r²SCAN run on GaAl2N3 (Cmc21, no. 36), temperature: 300 finished: phonon thermal conductivity along the c axis at 300 K from r2SCAN Boltzmann transport calculations = 116.68 W/m·K
r²SCAN run on Hf2TiO6 (Pbcn, no. 60), temperature: 300 finished: phonon thermal conductivity along the c axis at 300 K from r2SCAN Boltzmann transport calculations = 4.46 W/m·K
r²SCAN run on InB3O6 (Ibam, no. 72), temperature: 300 finished: phonon thermal conductivity along the c axis at 300 K from r2SCAN Boltzmann transport calculations = 6.32 W/m·K
r2SCAN+rVV10 run on Mg3HgTe4 (I-42m), temperature: 300 finished: phonon thermal conductivity along the c axis at 300 K from r2SCAN Boltzmann transport calculations = 1.78 W/m·K
r2SCAN+rVV10 run on ordered Mg0.5Zn0.5S (I-42d, no. 122), temperature: 300 finished: phonon thermal conductivity along the c axis at 300 K from r2SCAN Boltzmann transport calculations = 15.27 W/m·K
r²SCAN run on ordered Cd0.2Zn0.8Se (I-4, no. 82), temperature: 300 finished: phonon thermal conductivity along the c axis at 300 K from r2SCAN Boltzmann transport calculations = 8.20 W/m·K
r²SCAN run on Si2Se (Ama2, no. 40), temperature: 300, grain: 20 finished: phonon thermal conductivity along the c axis at 300 K from r2SCAN Boltzmann transport calculations = 14.33 W/m·K
r2SCAN+rVV10 run on Li2ZnSnSe4 (I-4, no. 82), temperature: 300 finished: phonon thermal conductivity along the c axis at 300 K from r2SCAN Boltzmann transport calculations = 8.06 W/m·K
r²SCAN run on BeZnSn2As4 (I-4), temperature: 300 finished: phonon thermal conductivity along the c axis at 300 K from r2SCAN Boltzmann transport calculations = 16.57 W/m·K
r2SCAN+rVV10 run on AgPN2 (I-42d, no. 122), temperature: 300 finished: phonon thermal conductivity along the c axis at 300 K from r2SCAN Boltzmann transport calculations = 16.58 W/m·K
r²SCAN run on orthorhombic beryllium silicon nitride (Pna21, no. 33), temperature: 300 finished: phonon thermal conductivity along the c axis at 300 K from r2SCAN Boltzmann transport calculations = 147.63 W/m·K
r²SCAN run on Sc2OSe2 (P21/c), temperature: 300 finished: phonon thermal conductivity along the c axis at 300 K from r2SCAN Boltzmann transport calculations = 3.67 W/m·K